[r²SCAN+rVV10] monoclinic PbMgGe2O6 [C2/m]: total magnetic moment per atom = 0.00 μ_B/atom
[HSEsol] Sr2SiSe4 [Pnma]: calculated band gap = 3.37 eV